r²SCAN predicts that YZrPt6 intermetallic in P4/mmm, #123 has an absorption of a small sphere in water (400 to 700 nm) of 6.9 μm²/μm³ and an absorption of a small sphere in water (700 to 1350 nm) of 2.3 μm²/μm³.

r2SCAN+rVV10 predicts that the calcium lanthanum indium nitride Ca2LaInN in P4/mmm, #123 has an absorption of a small sphere in water (400 to 700 nm) of 14 μm²/μm³ and an absorption of a small sphere in water (700 to 1350 nm) of 9.2 μm²/μm³.

r²SCAN predicts that ZrPdPtZn intermetallic in F-43m, #216 has an absorption of a small sphere in water (400 to 700 nm) of 19 μm²/μm³ and an absorption of a small sphere in water (700 to 1350 nm) of 7.1 μm²/μm³.

r²SCAN predicts that BaLaZn4 intermetallic in Imm2, #44 has an absorption of a small sphere in water (400 to 700 nm) of 25 μm²/μm³ and an absorption of a small sphere in water (700 to 1350 nm) of 5.1 μm²/μm³.

r²SCAN gives Lu5Si3C in P63/mcm, #193 an absorption of a small sphere in water (400 to 700 nm) of 15 μm²/μm³ and an absorption of a small sphere in water (700 to 1350 nm) of 6.1 μm²/μm³.

r²SCAN predicts that YMg2Au2 in P21/m has an absorption of a small sphere in water (400 to 700 nm) of 24 μm²/μm³ and an absorption of a small sphere in water (700 to 1350 nm) of 4.9 μm²/μm³.

r²SCAN gives Ag5Au2Al intermetallic in Pbam, #55 an absorption of a small sphere in water (400 to 700 nm) of 28 μm²/μm³ and an absorption of a small sphere in water (700 to 1350 nm) of 1.4 μm²/μm³.

r²SCAN gives La4RhAg3 in P4/mmm an absorption of a small sphere in water (400 to 700 nm) of 21 μm²/μm³ and an absorption of a small sphere in water (700 to 1350 nm) of 8.5 μm²/μm³.

r²SCAN predicts that NbPt8Zn2 in C2/m has an absorption of a small sphere in water (400 to 700 nm) of 10 μm²/μm³ and an absorption of a small sphere in water (700 to 1350 nm) of 3.7 μm²/μm³.

r²SCAN predicts that LaRh2IrAl4 in R-3m has an absorption of a small sphere in water (400 to 700 nm) of 19 μm²/μm³ and an absorption of a small sphere in water (700 to 1350 nm) of 7.1 μm²/μm³.

r²SCAN gives Fe2WAl in Fm-3m an absorption of a small sphere in water (400 to 700 nm) of 9.3 μm²/μm³ and an absorption of a small sphere in water (700 to 1350 nm) of 4.1 μm²/μm³.

r²SCAN gives YPt3Sn in I4mm an absorption of a small sphere in water (400 to 700 nm) of 16 μm²/μm³ and an absorption of a small sphere in water (700 to 1350 nm) of 5.0 μm²/μm³.

r²SCAN predicts that WPd4Pt4 intermetallic in I4/mmm, #139 has an absorption of a small sphere in water (400 to 700 nm) of 8.5 μm²/μm³ and an absorption of a small sphere in water (700 to 1350 nm) of 2.6 μm²/μm³.

r²SCAN gives LiCeNi4 intermetallic in F-43m, #216 an absorption of a small sphere in water (400 to 700 nm) of 15 μm²/μm³ and an absorption of a small sphere in water (700 to 1350 nm) of 4.1 μm²/μm³.

r²SCAN gives the tantalum oxide Ta6O13 in C2/m, #12 an absorption of a small sphere in water (400 to 700 nm) of 22 μm²/μm³ and an absorption of a small sphere in water (700 to 1350 nm) of 14 μm²/μm³.

r²SCAN gives the lithium magnesium germanide LiMgGe in Pmmn, #59 an absorption of a small sphere in water (400 to 700 nm) of 9.5 μm²/μm³ and an absorption of a small sphere in water (700 to 1350 nm) of 3.0 μm²/μm³.